Simulation summary

## Ag2 Ge1 O4 Pb1 (space group P-6m2)
PET-OMat-S (machine-learned potential) results
frequency of the lowest Γ-point optical mode (negative values denote imaginary frequencies): -154.5 1/cm

## SeOF2 (selenium oxydifluoride) (space group Pca21)
rev-vdW-DF2 results
hole effective mass (harmonic mean over directions): 1.500 m₀

## C6H5ClN2 (space group P-1)
HISS results
remark: doubtful
hole effective mass (harmonic mean over directions): 3.290 m₀

## Cu1 In5 (space group Cmmm)
optB88-vdW results
remark: doubtful: the k-mesh, or the interpolation on it, may be too coarse
density of states N(E) averaged over approximately EF ± 0.2 eV: 0.482 states/eV per atom

## Bi2 Cu1 Na1 O2 Se2 (space group P-4m2)
GGA-PBEsol results
me*: 0.15 m₀

## Co3 Ga6 Ni2 Rh1 (space group I4/mmm), keeping the RhCo3Ni2Al6 lattice
GGA-PBEsol results
remark: doubtful
largest local magnetic moment (spin contribution): 0.439 μ_B

## USbBi (space group P4/nmm)
SevenNet-0 (machine-learned potential) results
volume per atom: 28.8 Å3/atom

## Sc3GaO6 (space group R3)
r²SCAN results
ρ_calc: 4.439 g/cm³
mean nearest-neighbor separation: 2.016 angstrom
length of lattice vector a: 5.262 angstrom
length of lattice vector c: 14.06 angstrom
average of the 6 shortest interatomic distances from the Ga site: 2.029 angstrom